Simulation summary

According to HSE06 hybrid DFT, La3LuS6 (P3m1, no. 156) has a calculated band gap of 3.0 eV.
According to SevenNet-l3i5 (machine-learned potential), Ag8Sn3Ge (P1) has a formation energy of 0.0 eV per atom.
At the DFT-LDA level, Mg2HgZnS4 (P3m1) shows a volume of 22 Å³ per atom.
At the DFT-LDA level, Mg2ZnCd3Se2Te4 (C2, no. 5) (remark: doubtful: it includes the strain energy of another functional's geometry) shows an energy of mixing from MgZn2SeTe2 and MgCd2SeTe2 in the Imm2 structure of 1.348 meV/atom.